Calculated properties

YB6 (Pm-3m)
functional: GGA-PBEsol
atomic volume: 9.7 Å3/atom

Ca2Co2SiO7 (P-42_1m, tetragonal)
functional: PBE+U
calculated E_CBM − E_VBM over the mesh k-points only (may exceed the true Eg, taken as 0 if below 0.1 eV): 2.05 eV

cubic Laves phase ScAl2, at 2.5 GPa
functional: GGA-PBEsol
electronic DOS in a window of about ±0.2 eV centered on the Fermi energy: 0.609 states/eV per atom

B2NP (C2/m, monoclinic)
functional: rVV10
bulk modulus K: 90 GPa

Cd2ZnTe3 (Imm2), -3% biaxial strain in the (010) plane
functional: PW91
conduction-band effective mass: 0.07 m0

zinc-blende CdTe, +4.5% shear strain between [110] and [001]
functional: LDA
strain energy: 4.478 meV atom⁻¹
shear stress component: 0.951 GPa

Cs2ZrF4Cl2 (P4/mmm)
functional: PET-MAD-S 1.6 (machine-learned potential)
remark: doubtful: it relaxed to a cell whose proportions differ from the given one's by over 8%
atomic volume: 24.7 Å3/atom

WMoSe4, sheet, +2.25% uniaxial strain in its plane, at right angles to a shortest lattice vector
functional: GGA-PBE
min. optical phonon freq. at Γ (imag. as negative): 96.34 cm⁻¹

Sn2CSi (P-4m2, tetragonal)
functional: r²SCAN
electronic DOS in a window of about ±0.2 eV centered on the Fermi energy: 0.071 states/eV per atom

Cu2InGaS4 (I-4, tetragonal)
functional: PBE+D3(BJ)
atomic volume: 19.9 Å3/atom

GeC5Si2 (Cm)
functional: revPBE+D3(BJ)
calculated energy band gap: 1.30 eV

Lu2AlAs3 (P-6m2, hexagonal)
functional: GGA-PBE
E_f: -0.88 eV/atom

TiSiO4 (F-43m)
functional: r²SCAN
bulk modulus K: 122 GPa

Sr2MnAs2 (Cmcm, orthorhombic)
functional: GGA-PBE
atomic volume: 25.7 Å3/atom

CrIn2O4 (Fd-3m)
functional: MACE-MPA-0 (machine-learned potential)
remark: not the ground state
min. optical phonon freq. at Γ (imag. as negative): 71.55 cm⁻¹

ordered SnSe0.5Te1.5 (P3m1, trigonal)
functional: rev-vdW-DF2
atomic volume: 30.6 Å3/atom